Simulation summary

At the PET-MAD-S 1.6 (machine-learned potential) level, Mg4Zn3CdSe8 (space group #5) (remark: without LO-TO splitting) shows a highest zone-center phonon frequency of 308 cm-1.

At the PET-OMat-S (machine-learned potential) level, Co2Cu3Ni3 (space group Pm) (remark: without LO-TO splitting) shows a highest zone-center phonon frequency of 274 cm-1.

According to PET-OMat-S (machine-learned potential), IrCo4Al5 (space group #123) (remark: without LO-TO splitting) has a highest zone-center phonon frequency of 418 cm-1.

At the GGA-PBEsol level, SrNa2SiTe4 (space group #23) (remark: without LO-TO splitting) shows a highest zone-center phonon frequency of 343 cm-1.

According to HSE, Ta2Mo3 (space group I4/mmm) (remark: without LO-TO splitting) has a highest zone-center phonon frequency of 271 cm-1.

According to GGA-PBEsol, Ta6InBi (space group #200) (remark: without LO-TO splitting) has a highest zone-center phonon frequency of 183 cm-1.

According to GFN1-xTB (tight binding), Pb3CdTe4 (space group #166) (remark: without LO-TO splitting) has a highest zone-center phonon frequency of 162 cm-1.

At the HSE level, MnCN2 (space group #194) (remark: not the ground state; without LO-TO splitting) shows a highest zone-center phonon frequency of 2282 cm-1.

At the PET-OMat-S (machine-learned potential) level, Ta7Fe (space group #229) (remark: without LO-TO splitting) shows a highest zone-center phonon frequency of 179 cm-1.

According to PET-OMat-S+D3(BJ) (machine-learned potential), Hf4ZrS6Se4 (space group #156) (remark: without LO-TO splitting) has a highest zone-center phonon frequency of 334 cm-1.

According to GGA-PBEsol, HfOS (space group #198) (uniaxial [001] strain of +1.5%) (remark: without LO-TO splitting) has a highest zone-center phonon frequency of 596 cm-1.

At the PET-OMAD-S (machine-learned potential) level, RuGeO4 (space group Cmmm) (remark: without LO-TO splitting) shows a highest zone-center phonon frequency of 735 cm-1.

According to EAM (force field), C15 ZrCo2 (space group Fd-3m) (remark: without LO-TO splitting) has a highest zone-center phonon frequency of 378 cm-1.

According to PET-OMat-S (machine-learned potential), MgPb3Sn2Se6 (space group #156) (remark: without LO-TO splitting) has a highest zone-center phonon frequency of 223 cm-1.

At the PET-OMat-S (machine-learned potential) level, Hg2GeSiAs4 (space group #42) (remark: without LO-TO splitting) shows a highest zone-center phonon frequency of 334 cm-1.

At the GGA-PBEsol level, CsLaIn2Cl6 (space group R3) (remark: without LO-TO splitting) shows a highest zone-center phonon frequency of 238 cm-1.

At the MACE-MPA-0 (machine-learned potential) level, BaPd2Te4 (space group #11) (remark: without LO-TO splitting) shows a highest zone-center phonon frequency of 196 cm-1.

At the MACE-MPA-0 (machine-learned potential) level, Sr3Cu2O5 (space group #71) (remark: without LO-TO splitting) shows a highest zone-center phonon frequency of 476 cm-1.

According to PET-OMAD-S (machine-learned potential), Sr2Mg2SiSn (space group #11) (remark: without LO-TO splitting) has a highest zone-center phonon frequency of 270 cm-1.

According to MACE-MPA-0 (machine-learned potential), Na4SrCS (space group P-6m2) (remark: doubtful: it relaxed to a cell whose proportions differ from the given one's by over 8%; without LO-TO splitting) has a highest zone-center phonon frequency of 260 cm-1.

According to MACE-MPA-0 (machine-learned potential), Sr7In3O2 (space group #65) (remark: without LO-TO splitting) has a highest zone-center phonon frequency of 258 cm-1.

According to HSE, Pb2SiC (space group #160) (remark: without LO-TO splitting) has a highest zone-center phonon frequency of 801 cm-1.

At the PET-OMAD-S (machine-learned potential) level, YSn3N4 (space group #194) (remark: without LO-TO splitting) shows a highest zone-center phonon frequency of 574 cm-1.

At the GGA-PBEsol level, Cs2TeCl4Br2 (space group #139) (remark: without LO-TO splitting) shows a highest zone-center phonon frequency of 264 cm-1.

At the GGA-PBEsol level, Au4Cu3Hg (space group #139) (remark: without LO-TO splitting) shows a highest zone-center phonon frequency of 198 cm-1.

At the GGA-PBEsol level, CsCl-type ZrRh (remark: without LO-TO splitting) shows a highest zone-center phonon frequency of 164 cm-1.

According to SevenNet-0 (machine-learned potential), NiAlSn (space group #107) (remark: without LO-TO splitting) has a highest zone-center phonon frequency of 224 cm-1.

At the MACE-MPA-0 (machine-learned potential) level, Ti2MoNi (space group #123) (remark: without LO-TO splitting) shows a highest zone-center phonon frequency of 277 cm-1.

According to rVV10, CH7F5N6O2S (space group #2) (pressurized to 3 GPa) (remark: without LO-TO splitting) has a highest zone-center phonon frequency of 3579 cm-1.

According to MACE-MPA-0 (machine-learned potential), YIrFeB2 (space group I-4m2) (remark: without LO-TO splitting) has a highest zone-center phonon frequency of 604 cm-1.

At the SevenNet-0 (machine-learned potential) level, RuCoNi2Al6 (space group #156) (remark: without LO-TO splitting) shows a highest zone-center phonon frequency of 331 cm-1.

According to GGA-PBEsol, LiHg2TlS4 (space group #121) (remark: without LO-TO splitting) has a highest zone-center phonon frequency of 367 cm-1.